Relaxed structures from a DFT study of interstitial O near the interface of Hf0.5Zr0.5O2/SiO2 on Si(001)

They can include metastable forms and reference structures, such as a clean host or a free molecule. Learned potentials proposed many of the starting structures, and made any amorphous part.

A periodic cell (H4Hf17O131Si122Zr16), relaxed in HSE06:
290
Lattice="10.8885 0 0 0 10.8885 0 1.0861 -0.355 38.0228" pbc="T T T"
O 8.519 2.806 0.042
O 2.896 2.714 0.151
O 8.344 8.117 0.215
Si 4.063 3.848 0.28
Si 9.496 9.258 0.262
Si 1.638 1.727 0.447
Si 2.043 7.056 0.39
Si 4.137 9.401 0.44
Si 7.424 1.665 0.475
Si 7.221 6.994 0.534
Si 9.569 3.947 0.605
Si 2.871 0.063 1.642
Si 5.71 2.777 1.634
Si 0.284 8.163 1.552
Si 8.516 0.015 1.69
Si 3.083 5.471 1.72
Si 5.667 8.223 1.772
Si 0.221 2.811 1.913
Si 8.37 5.471 1.863
Si 4.319 1.398 2.992
Si 1.567 9.546 3.012
Si 6.987 4.098 3.134
Si 1.659 4.188 3.127
Si 4.385 6.815 3.138
Si 9.841 6.857 3.054
Si 7.083 9.594 3.064
Si 9.804 1.334 3.159
Si 5.677 0.049 4.395
Si 8.391 2.722 4.442
Si 3.004 2.758 4.416
Si 2.951 8.201 4.396
Si 8.451 8.211 4.409
Si 0.283 -0.014 4.475
Si 0.269 5.514 4.462
Si 5.706 5.472 4.519
Si 1.644 1.391 5.788
Si 7.026 1.385 5.794
Si 4.321 4.107 5.823
Si 9.777 4.109 5.778
Si 7.101 6.849 5.807
Si 1.614 6.868 5.806
Si 9.783 9.545 5.815
Si 4.327 9.559 5.767
Si 8.403 0.026 7.133
Si 0.255 2.746 7.137
Si 2.961 5.492 7.146
Si 5.701 8.203 7.14
Si 2.987 0.033 7.161
Si 5.689 2.749 7.159
Si 8.435 5.466 7.168
Si 0.248 8.188 7.175
Si 4.35 1.396 8.528
Si 9.758 1.387 8.492
Si 1.604 4.133 8.495
Si 7.047 4.102 8.514
Si 4.336 6.83 8.506
Si 9.784 6.829 8.541
Si 1.613 9.55 8.512
Si 7.066 9.562 8.508
Si 11.094 -0.003 9.84
Si 2.99 2.8 9.843
Si 5.728 0.038 9.872
Si 8.388 2.727 9.869
Si 5.687 5.462 9.871
Si 11.137 5.46 9.887
Si 2.989 8.198 9.869
Si 8.402 8.193 9.884
Si 1.596 1.398 11.084
Si 9.723 4.106 11.207
Si 1.62 6.836 11.225
Si 7.024 6.833 11.232
Si 4.39 9.553 11.21
Si 7.059 1.373 11.294
Si 4.351 4.121 11.28
Si 9.74 9.552 11.273
Si 3.001 0.103 12.41
Si 11.092 2.671 12.443
Si 2.998 5.53 12.613
Si 8.372 5.479 12.584
Si 5.713 8.194 12.642
Si 11.139 8.185 12.584
Si 8.359 -0.027 12.702
Si 5.707 2.742 12.664
Si 1.56 4.057 13.719
Si 1.7 9.619 13.747
Si 4.308 1.327 13.942
Si 9.81 1.338 13.935
Si 9.76 6.831 13.944
Si 7.042 4.137 14.032
Si 4.285 6.933 14.059
Si 7.032 9.492 14.162
Si 2.647 2.528 15.076
Si 10.959 5.191 15.077
Si 0.584 0.192 15.162
Si 8.747 2.978 15.199
Si 3.307 8.788 15.226
Si 5.123 10.411 15.241
Si 5.879 5.776 15.326
Si 8.265 7.859 15.476
O 1.591 1.399 15.599
O 9.864 4.093 15.673
O 7.085 6.778 15.771
H 0.852 5.81 16.169
O 3.053 3.334 16.425
O 8.186 2.212 16.529
H 5.401 -0.051 16.642
O 11.229 10.259 16.563
O 5.147 5.409 16.734
O 2.517 8.671 16.691
O 8.929 8.114 16.965
Si 1.31 9.378 17.539
O 6.475 3.546 17.924
Si 7.868 2.729 18.028
Si 2.586 3.399 17.971
O 10.051 5.942 18.008
O 1.07 4.007 18.095
Si 5.321 4.652 18.142
Si 9.807 7.531 18.21
O 11.246 8.267 18.226
O 9.223 3.506 18.506
O 2.651 1.924 18.599
O 3.829 4.223 18.639
Si 10.503 4.52 18.658
O 1.986 10.278 18.699
O 7.481 1.517 18.997
O 5.939 5.572 19.322
Si 2.059 0.771 19.544
O 9.035 7.768 19.645
O 11.436 1.248 19.919
O 6.64 10.102 20.006
O 10.712 4.753 20.234
Si 7.518 0.564 20.29
O 9.107 0.253 20.494
Si 6.363 5.209 20.844
O 2.925 0.607 20.891
Si 10.377 1.026 21.092
O 7.809 4.568 21.13
Si 9.197 8.005 21.246
Hf 5.985 8.815 21.332
O 5.267 4.178 21.483
O 6.345 6.683 21.537
O 10.368 8.96 21.63
O 7.053 1.229 21.675
O 3.246 5.774 21.725
Zr 9.714 4.477 21.849
O 10.024 2.415 21.922
O 4.142 8.248 21.947
O 7.848 8.581 22.048
O 9.319 6.602 22.102
O 2.842 3.163 22.215
Si 3.879 4.381 22.248
O 1.549 7.704 22.205
O 11.031 0.288 22.382
Si 3.014 7.199 22.432
O 5.421 10.263 22.626
Hf 3.121 1.056 22.805
O 11.271 4.795 23.197
Zr 0.687 9.236 23.171
O 2.582 9.982 23.319
Zr 7.571 6.644 23.373
Hf 6.569 0.865 23.572
O 4.868 1.928 23.615
O 1.577 1.832 23.772
O 3.831 4.604 23.904
O 6.454 5.026 23.88
Hf 10.424 1.558 23.988
O 8.396 1.986 24.045
O 8.842 4.881 23.979
O 3.334 7.212 24.102
O 5.867 7.615 24.112
Hf 1.835 3.836 24.233
Zr 4.431 9.207 24.18
O 11.457 7.835 24.726
Zr 10.412 6.029 24.791
O 8.707 7.445 24.844
O 10.617 10.644 24.8
O 6.227 10.168 24.945
O 3.697 0.326 25.139
Zr 7.494 3.623 25.079
Hf 5.025 5.93 25.05
O 10.985 3.069 25.316
O 1.371 5.483 25.508
O 6.556 1.692 25.572
Zr 4.52 2.195 25.781
O 2.69 3.013 25.957
O 5.57 4.025 25.988
Hf 2.136 7.317 26.077
O 3.687 8.77 26.089
O 6.685 6.269 26.39
O 3.742 6.039 26.577
O 8.612 9.743 26.594
O 9.774 5.992 26.668
Hf 10.52 10.438 26.848
Zr 6.819 10.631 26.817
O 1.448 0.774 26.934
Hf 8.288 7.57 26.852
O 1.253 9.116 26.944
O 7.968 3.74 26.978
Zr 3.009 10.466 26.983
O 9.922 1.463 27.129
Hf 0.907 2.71 27.22
O 4.691 0.889 27.41
O 6.506 8.802 27.634
Zr 6.477 4.913 27.956
O 1.879 6.867 28.117
O 9.942 7.902 28.12
O 7.25 1.134 28.241
O 10.367 3.91 28.278
O 2.221 3.749 28.401
Hf 8.853 2.495 28.468
O 4.89 3.651 28.516
Zr 3.33 5.457 28.569
O 8.008 6.15 28.609
Hf 9.938 5.85 28.83
O 5.178 6.391 28.918
O 10.595 10.316 28.938
O 2.753 9.692 28.964
Zr 11.69 8.5 29.062
Zr 5.578 1.872 29.274
O 0.883 1.852 29.452
O 7.272 3.453 29.488
Hf 5.738 8.319 29.461
O 5.379 10.458 29.716
O 3.706 1.492 29.973
O 11.05 6.914 30.204
O 9.226 1.85 30.348
Hf 2.321 2.947 30.295
O 2.866 5.078 30.454
O 7.337 8.135 30.453
Hf 3.588 10.354 30.606
Zr 10.855 0.467 30.668
O 9.524 4.629 30.861
O 4.401 8.469 30.987
O 11.76 9.34 30.975
O 5.811 2.5 31.332
Zr 7.889 3.235 31.493
O 1.936 0.836 31.699
O 1.03 3.664 31.76
Si 7.688 8.384 32.006
O 3.473 3.364 32.148
Si 10.554 4.469 32.086
O 7.067 4.926 32.207
Hf 11.141 7.837 32.227
O 2.384 7.192 32.347
O 9.155 7.85 32.273
O 7.438 9.944 32.313
O 9.849 0.091 32.377
Si 4.798 2.588 32.604
Zr 2.488 5.166 32.567
O 7.776 1.688 32.702
O 11.208 5.793 32.725
O 3.198 9.829 32.786
O 6.507 7.589 32.875
Si 8.361 0.219 32.982
O 4.233 1.109 32.987
Hf 4.047 7.942 33.041
Si 2.726 0.461 33.091
O 4.731 5.953 33.062
O 9.76 3.568 33.211
Si 6.375 5.941 33.221
O 5.389 3.31 33.938
O 11.174 8.668 34.026
O 1.911 0.764 34.418
O 2.438 5.215 34.523
O 8.147 -0.012 34.589
O 7.171 5.83 34.64
Si 9.928 3.357 34.868
O 3.411 7.635 34.905
O 11.451 2.819 35.248
O 8.736 2.386 35.317
O 3.439 2.543 35.437
O 9.279 7.389 35.358
Si 5.066 2.783 35.461
O 9.557 4.805 35.472
Si 2.46 6.469 35.543
Si 10.755 8.098 35.464
Si 7.718 1.155 35.618
O 6.12 1.532 35.577
Si 1.927 1.918 35.569
Si 8.465 6.014 35.616
O 11.839 6.966 35.851
O 5.442 3.787 36.692
O 10.815 9.204 36.683
O 1.891 1.232 37.038
O 2.918 5.92 37.003
O 7.977 0.628 37.118
O 7.851 6.007 37.119
H 5.862 9.606 37.246
H 11.334 4.237 37.482
O 4.14 7.912 38.001

A periodic cell (H4Hf17O131Si122Zr16, charge -1, net moment 1 μB), relaxed in HSE06:
290
Lattice="10.8885 0 0 0 10.8885 0 1.0861 -0.355 38.0228" pbc="T T T"
O 3.073 8.263 0.012
O 2.916 2.681 0.182
O 8.36 8.061 0.204
Si 9.5 9.212 0.239
Si 4.08 3.813 0.277
Si 2.068 7.03 0.359
Si 1.693 1.65 0.471
Si 7.24 6.931 0.496
Si 4.174 9.381 0.467
Si 7.261 1.438 0.579
Si 9.841 4.211 0.602
Si 0.295 8.123 1.535
Si 2.908 0.021 1.693
Si 5.689 2.725 1.653
Si 3.083 5.43 1.71
Si 8.519 10.81 1.718
Si 5.695 8.16 1.761
Si 0.222 2.751 1.879
Si 8.38 5.442 1.879
Si 4.315 1.373 3.039
Si 1.57 9.499 3.016
Si 9.797 1.298 3.138
Si 7.009 4.037 3.118
Si 1.658 4.131 3.114
Si 4.393 6.769 3.128
Si 9.844 6.838 3.066
Si 7.096 9.511 3.089
Si 5.694 0.003 4.397
Si 2.991 2.726 4.444
Si 8.402 2.678 4.443
Si 2.962 8.157 4.395
Si 8.461 8.16 4.448
Si 5.718 5.42 4.503
Si 0.277 5.472 4.45
Si 0.282 10.842 4.465
Si 7.037 1.342 5.798
Si 1.634 1.352 5.8
Si 4.329 4.074 5.827
Si 9.785 4.071 5.776
Si 1.623 6.825 5.801
Si 7.104 6.791 5.818
Si 4.335 9.521 5.766
Si 9.792 9.517 5.824
Si 8.414 -0.005 7.143
Si 0.254 2.712 7.146
Si 2.972 5.46 7.149
Si 5.708 8.164 7.14
Si 2.993 -0.003 7.159
Si 5.698 2.712 7.156
Si 8.443 5.419 7.176
Si 0.261 8.153 7.17
Si 4.355 1.365 8.525
Si 9.761 1.357 8.502
Si 1.612 4.101 8.496
Si 7.054 4.062 8.518
Si 4.342 6.8 8.509
Si 9.791 6.797 8.537
Si 1.621 9.516 8.512
Si 7.072 9.528 8.508
Si 11.105 -0.032 9.839
Si 2.999 2.771 9.844
Si 5.736 0.012 9.869
Si 8.394 2.696 9.878
Si 5.696 5.432 9.869
Si 11.145 5.432 9.886
Si 2.998 8.172 9.87
Si 8.413 8.162 9.883
Si 1.604 1.371 11.085
Si 9.731 4.08 11.208
Si 1.628 6.812 11.222
Si 7.031 6.806 11.229
Si 4.396 9.533 11.207
Si 7.064 1.346 11.297
Si 4.36 4.096 11.279
Si 9.75 9.526 11.272
Si 3.009 0.08 12.415
Si 11.102 2.647 12.444
Si 3.009 5.512 12.609
Si 8.379 5.453 12.583
Si 5.721 8.178 12.631
Si 11.152 8.163 12.583
Si 8.371 -0.05 12.7
Si 5.717 2.722 12.666
Si 1.573 4.039 13.712
Si 1.706 9.601 13.755
Si 4.319 1.31 13.941
Si 9.816 1.319 13.938
Si 9.769 6.81 13.934
Si 7.048 4.119 14.038
Si 4.292 6.928 14.05
Si 7.042 9.471 14.152
Si 2.661 2.519 15.074
Si 10.971 5.175 15.068
Si 0.594 0.181 15.168
Si 8.755 2.96 15.204
Si 3.319 8.784 15.235
Si 5.14 10.397 15.237
Si 5.884 5.775 15.314
Si 8.28 7.846 15.462
O 1.601 1.391 15.584
O 9.878 4.076 15.658
O 7.102 6.763 15.762
H 0.871 5.799 16.151
O 3.066 3.322 16.42
O 8.205 2.198 16.539
H 5.426 -0.066 16.636
O 11.252 10.267 16.576
O 5.115 5.44 16.706
O 2.546 8.693 16.707
O 8.957 8.126 16.933
Si 1.336 9.396 17.563
O 6.497 3.607 17.843
Si 7.868 2.765 18.023
Si 2.598 3.402 17.97
O 10.067 5.956 17.971
O 1.081 4.014 18.073
Si 5.325 4.685 18.115
Si 9.825 7.544 18.192
O 11.27 8.271 18.217
O 9.233 3.531 18.488
O 2.666 1.933 18.604
O 3.842 4.235 18.62
Si 10.518 4.541 18.643
O 2 10.298 18.724
O 7.423 1.598 19.016
O 5.95 5.612 19.275
Si 2.076 0.795 19.579
O 9.04 7.799 19.606
O 11.449 1.278 19.919
O 6.62 10.164 19.997
O 10.733 4.795 20.207
Si 7.503 0.621 20.295
O 9.101 0.32 20.428
Si 6.37 5.283 20.809
O 2.935 0.652 20.925
Si 10.36 1.077 21.072
O 7.816 4.638 21.084
Si 9.215 8.066 21.206
O 5.268 4.256 21.44
Hf 5.979 8.898 21.352
O 6.356 6.768 21.469
O 10.395 9.021 21.553
O 7.071 1.261 21.695
O 3.241 5.841 21.668
Zr 9.72 4.53 21.827
O 10.008 2.473 21.885
O 4.126 8.317 21.853
O 7.873 8.65 22.011
O 9.342 6.664 22.062
O 2.864 3.222 22.203
Si 3.883 4.459 22.217
O 1.549 7.775 22.161
O 10.971 0.335 22.373
Si 3.015 7.27 22.376
O 5.36 10.37 22.62
Hf 3.183 1.131 22.851
Zr 0.688 9.304 23.135
O 11.281 4.83 23.156
Zr 7.585 6.727 23.321
O 2.579 10.046 23.335
Hf 6.538 0.937 23.601
O 4.898 2.046 23.631
O 1.574 1.876 23.73
O 6.454 5.128 23.796
O 3.821 4.717 23.858
O 8.845 4.936 23.918
Hf 10.418 1.612 23.978
O 8.383 2.051 24.029
O 3.339 7.298 24.048
O 5.867 7.713 24.02
Hf 1.86 3.876 24.203
Zr 4.421 9.29 24.177
Zr 10.416 6.083 24.737
O 11.46 7.891 24.672
O 10.617 -0.191 24.78
O 8.714 7.506 24.789
O 6.237 10.211 24.926
Zr 7.486 3.695 25
Hf 5.029 6.022 24.988
O 3.732 0.418 25.15
O 11.003 3.12 25.282
O 1.379 5.541 25.456
O 6.551 1.742 25.606
O 2.711 3.064 25.921
O 5.59 4.127 25.872
Zr 4.578 2.303 26.015
Hf 2.127 7.37 26.02
O 3.691 8.803 26.061
O 6.678 6.323 26.317
O 3.738 6.088 26.531
O 9.784 6.053 26.596
O 8.604 9.777 26.565
Zr 6.792 -0.236 26.821
Hf 8.287 7.61 26.812
Hf 10.498 10.486 26.827
O 1.457 0.812 26.906
O 7.981 3.791 26.893
O 1.244 9.155 26.905
Zr 3.004 10.494 26.954
O 9.93 1.514 27.095
Hf 0.917 2.749 27.187
O 4.764 0.746 27.442
O 6.505 8.804 27.626
Zr 6.475 4.9 27.861
O 4.973 3.351 28.137
O 1.85 6.905 28.069
O 9.928 7.961 28.088
O 7.319 1.121 28.237
O 10.4 3.959 28.167
Hf 8.86 2.569 28.439
O 2.275 3.77 28.37
Zr 3.254 5.532 28.522
O 7.994 6.185 28.498
Hf 9.939 5.896 28.784
O 5.163 6.316 28.868
O 2.761 9.701 28.929
O 10.591 10.372 28.913
Zr 11.675 8.569 29.034
Zr 5.647 1.812 29.29
O 0.904 1.886 29.402
O 7.241 3.484 29.416
Hf 5.747 8.267 29.436
O 5.424 10.428 29.754
O 3.723 1.482 29.94
O 11.081 6.983 30.153
O 9.244 1.9 30.291
Hf 2.337 2.948 30.274
O 2.936 5.065 30.429
O 7.322 8.077 30.454
Zr 10.846 0.527 30.648
O 9.544 4.8 30.561
Hf 3.606 10.349 30.573
O 4.376 8.418 30.924
O 11.753 9.389 30.951
O 5.745 2.59 31.289
Zr 7.915 3.285 31.516
O 0.963 3.718 31.626
O 1.938 0.868 31.686
Si 10.443 4.522 31.889
Si 7.681 8.379 31.997
O 7.005 5.003 32.082
O 3.392 3.354 32.199
Hf 11.137 7.859 32.182
O 9.813 0.116 32.321
O 2.359 7.187 32.318
O 9.157 7.874 32.258
O 7.42 9.938 32.273
Zr 2.368 5.158 32.521
O 7.655 1.652 32.63
Si 4.772 2.622 32.587
O 11.147 5.803 32.613
O 3.227 9.837 32.722
O 9.46 3.652 32.777
Si 8.324 0.236 32.929
O 6.513 7.609 32.898
O 4.253 1.123 32.968
Hf 4.046 7.913 32.992
Si 2.752 0.466 33.056
O 4.743 5.968 33.095
Si 6.388 5.948 33.191
O 5.397 3.314 33.93
O 11.197 8.646 34.014
O 1.969 0.724 34.415
O 8.162 -0.024 34.544
O 2.411 5.241 34.481
O 7.238 5.771 34.584
O 3.404 7.671 34.871
O 9.316 7.332 35.337
O 8.837 2.314 35.362
Si 5.131 2.765 35.449
O 11.6 2.772 35.409
Si 10.774 8.074 35.443
O 3.522 2.472 35.483
O 9.645 4.753 35.465
Si 2.483 6.487 35.503
Si 7.781 1.115 35.611
O 6.197 1.537 35.582
Si 2.033 1.82 35.614
Si 8.525 5.939 35.569
Si 10.068 3.236 35.836
O 11.875 6.979 35.888
O 5.48 3.76 36.704
O 10.794 9.187 36.671
O 3.002 5.933 36.948
O 8.022 0.534 37.104
O 2.019 1.053 37.051
O 7.893 5.94 37.082
H 5.885 9.601 37.274
O 10.081 3.074 37.454
H 11.883 4.789 37.97

A periodic cell (H4Hf17O131Si122Zr16, charge -2), relaxed in HSE06:
290
Lattice="10.8885 0 0 0 10.8885 0 1.0861 -0.355 38.0228" pbc="T T T"
O 3.071 8.271 0.02
O 2.862 2.734 0.139
Si 1.597 1.745 0.346
Si 2.059 7.041 0.349
Si 9.462 9.252 0.278
Si 4.059 3.81 0.37
O 8.33 8.101 0.361
Si 7.188 6.96 0.483
Si 4.153 9.404 0.468
Si 7.592 1.733 0.621
Si 9.201 3.556 0.631
Si 0.274 8.12 1.521
Si 2.827 0.064 1.604
Si 5.704 2.702 1.672
Si 3.037 5.439 1.741
Si 8.303 5.366 1.792
Si 5.657 8.177 1.784
Si 8.537 10.867 1.799
Si 0.128 2.735 1.851
Si 4.285 1.339 2.998
Si 9.804 6.767 2.981
Si 1.551 9.509 2.986
Si 1.574 4.133 3.081
Si 4.353 6.781 3.146
Si 7.057 9.54 3.09
Si 9.838 1.276 3.23
Si 6.953 4.057 3.158
Si 5.642 -0.007 4.408
Si 2.951 2.718 4.385
Si 0.22 5.464 4.441
Si 8.436 8.128 4.38
Si 2.928 8.172 4.392
Si 8.38 2.682 4.452
Si 5.666 5.429 4.532
Si 0.3 10.802 4.512
Si 1.639 1.346 5.802
Si 7.001 1.339 5.788
Si 4.272 4.057 5.811
Si 9.753 4.069 5.788
Si 1.58 6.821 5.78
Si 7.081 6.799 5.807
Si 4.301 9.511 5.782
Si 9.76 9.47 5.803
Si 8.381 -0.031 7.116
Si 0.236 2.7 7.137
Si 5.657 2.705 7.146
Si 2.926 5.451 7.135
Si 5.683 8.155 7.141
Si 2.976 -0.007 7.176
Si 8.411 5.421 7.175
Si 0.225 8.132 7.172
Si 9.735 1.335 8.479
Si 4.338 1.355 8.536
Si 1.581 4.09 8.495
Si 7.017 4.056 8.508
Si 4.311 6.782 8.496
Si 9.763 6.782 8.546
Si 1.589 9.503 8.507
Si 7.047 9.518 8.506
Si 11.073 -0.047 9.833
Si 2.973 2.762 9.842
Si 5.715 -0.003 9.874
Si 8.366 2.679 9.857
Si 5.663 5.419 9.866
Si 11.117 5.415 9.89
Si 2.97 8.155 9.862
Si 8.385 8.151 9.883
Si 1.577 1.356 11.076
Si 9.701 4.058 11.201
Si 1.604 6.795 11.221
Si 7.003 6.79 11.225
Si 4.372 9.512 11.204
Si 7.045 1.333 11.293
Si 4.333 4.081 11.28
Si 9.723 9.512 11.27
Si 2.984 0.064 12.405
Si 11.076 2.629 12.438
Si 8.352 5.434 12.577
Si 2.983 5.494 12.611
Si 11.126 8.147 12.578
Si 5.696 8.156 12.635
Si 8.346 -0.066 12.699
Si 5.693 2.704 12.662
Si 1.546 4.019 13.711
Si 1.684 9.582 13.745
Si 4.292 1.291 13.935
Si 9.796 1.299 13.933
Si 9.744 6.791 13.929
Si 7.024 4.099 14.034
Si 4.271 6.898 14.056
Si 7.019 9.453 14.154
Si 2.636 2.498 15.074
Si 10.946 5.157 15.067
Si 0.572 0.158 15.161
Si 8.733 2.94 15.197
Si 3.295 8.757 15.222
Si 5.113 10.376 15.232
Si 5.864 5.744 15.327
Si 8.259 7.823 15.465
O 1.579 1.367 15.584
O 9.851 4.059 15.652
O 7.078 6.743 15.758
H 0.842 5.781 16.152
O 3.043 3.304 16.418
O 8.186 2.173 16.526
H 5.392 -0.086 16.632
O 11.224 10.232 16.561
O 5.126 5.395 16.731
O 2.516 8.653 16.688
O 8.935 8.087 16.938
Si 1.31 9.359 17.547
O 6.483 3.542 17.876
Si 7.866 2.712 18.025
Si 2.583 3.371 17.972
O 10.046 5.918 17.985
O 1.07 3.989 18.08
Si 5.324 4.636 18.142
Si 9.804 7.507 18.2
O 11.249 8.234 18.206
O 9.229 3.484 18.481
O 2.647 1.894 18.587
O 3.832 4.192 18.626
Si 10.504 4.504 18.662
O 1.984 10.262 18.696
O 7.452 1.508 18.985
O 5.95 5.555 19.306
Si 2.066 0.751 19.564
O 9.027 7.771 19.613
O 11.446 1.232 19.924
O 6.643 10.089 19.992
O 10.72 4.753 20.222
Si 7.519 0.551 20.282
O 9.115 0.267 20.451
Si 6.391 5.213 20.839
O 2.941 0.588 20.892
Si 10.373 1.031 21.096
O 7.832 4.55 21.084
Si 9.21 8.019 21.22
Hf 5.99 8.82 21.351
O 5.284 4.189 21.463
O 6.393 6.699 21.495
O 10.406 8.956 21.563
O 7.067 1.22 21.662
O 3.257 5.765 21.705
O 4.135 8.238 21.848
O 10.037 2.432 21.897
Zr 9.727 4.487 21.865
O 7.88 8.614 22.033
O 9.321 6.61 22.055
O 2.872 3.15 22.191
Si 3.895 4.377 22.24
O 1.551 7.685 22.188
O 10.992 0.283 22.388
Si 3.025 7.2 22.401
O 5.398 10.29 22.609
Hf 3.151 1.055 22.828
O 11.296 4.807 23.18
Zr 0.69 9.225 23.158
O 2.572 9.961 23.274
Zr 7.603 6.688 23.373
Hf 6.589 0.871 23.574
O 4.906 1.965 23.581
O 1.587 1.84 23.747
O 6.47 5.068 23.813
O 3.843 4.608 23.89
O 8.865 4.914 23.944
Hf 10.441 1.561 24.014
O 8.418 1.993 24.011
O 5.884 7.667 24.034
O 3.37 7.23 24.064
Hf 1.843 3.845 24.239
Zr 4.427 9.234 24.17
O 11.493 7.836 24.71
Zr 10.434 6.043 24.807
O 8.763 7.493 24.806
O 10.631 10.644 24.794
O 6.224 10.194 24.93
O 3.683 0.357 25.023
Zr 7.5 3.646 25.033
Hf 5.05 5.957 25.016
O 11.015 3.095 25.308
O 6.576 1.717 25.54
O 1.403 5.498 25.506
Zr 4.54 2.227 25.738
O 5.59 4.046 25.92
O 2.712 3.035 25.961
Hf 2.168 7.326 26.098
O 3.701 8.801 26.062
O 6.733 6.296 26.287
O 3.787 6.056 26.558
O 8.602 9.801 26.582
O 9.795 6.026 26.657
Zr 6.78 -0.226 26.832
Hf 8.307 7.629 26.83
O 1.457 0.806 26.887
O 8.024 3.794 26.885
O 1.26 9.137 26.911
Zr 3 10.502 26.947
Hf 10.513 10.47 26.856
O 9.957 1.508 27.115
O 4.694 0.879 27.294
Hf 0.942 2.745 27.262
O 6.504 8.782 27.538
Zr 6.519 4.958 27.911
O 1.969 6.916 28.129
O 9.975 7.957 28.077
O 7.303 1.184 28.181
O 10.398 3.966 28.25
O 4.91 3.753 28.448
Hf 8.876 2.562 28.456
O 2.248 3.778 28.451
Zr 3.411 5.45 28.591
O 8 6.285 28.555
Hf 9.918 5.888 28.851
O 5.239 6.422 28.884
O 2.695 9.802 28.914
O 10.605 10.361 28.916
Zr 11.71 8.537 29.044
Zr 5.655 1.949 29.253
O 0.935 1.892 29.425
O 7.344 3.612 29.353
Hf 5.797 8.364 29.403
O 5.374 10.439 29.519
O 3.757 1.54 29.937
O 11.073 6.955 30.165
O 9.237 1.887 30.325
O 7.474 8.475 30.292
Hf 2.375 2.942 30.365
O 3.049 5.001 30.503
Hf 3.632 10.417 30.515
Zr 10.861 0.518 30.639
O 9.485 4.742 30.758
O 4.371 8.509 30.851
O 11.752 9.4 30.951
O 6.113 2.21 31.074
Zr 7.77 3.182 31.51
O 0.987 3.781 31.647
O 1.964 0.941 31.679
Si 7.695 8.526 31.89
Si 10.494 4.565 31.99
O 7.013 4.928 32.18
O 9.122 7.913 32.193
Hf 11.101 7.926 32.229
O 9.881 0.079 32.333
O 2.357 7.302 32.276
O 7.436 10.028 32.404
O 3.386 3.446 32.52
Zr 2.41 5.272 32.524
O 6.412 7.663 32.493
O 11.162 5.88 32.652
O 3.263 9.918 32.652
O 7.91 1.752 32.877
Hf 4.058 7.996 32.939
Si 8.439 0.254 33.044
O 4.714 6.05 33.019
Si 2.696 0.478 33.091
O 9.741 3.671 33.134
Si 6.37 6.071 33.086
O 4.135 1.21 33.314
Si 4.099 2.767 33.792
O 11.102 8.655 34.053
O 5.463 3.472 34.233
O 1.761 0.683 34.377
O 7.186 6.348 34.443
O 2.409 5.392 34.463
O 8.385 -0.055 34.656
Si 10.059 3.514 34.775
O 3.431 7.774 34.839
O 11.6 3.025 35.028
O 3.232 2.709 35.166
Si 1.838 1.948 35.423
O 9.323 2.24 35.403
O 7.663 4.238 35.4
O 9.854 4.984 35.374
O 9.256 7.322 35.449
Si 8.378 5.837 35.521
Si 2.49 6.613 35.505
Si 10.67 8.069 35.496
Si 6.362 3.389 35.589
Si 8.2 1.144 35.708
O 6.725 1.812 35.765
O 11.911 7.121 35.942
O 10.705 9.219 36.716
O 1.881 1.314 36.93
O 5.578 3.915 36.913
O 2.998 5.978 36.929
O 7.814 6.052 37.085
O 8.451 0.612 37.215
H 10.78 3.597 37.322
H 5.908 9.615 37.292
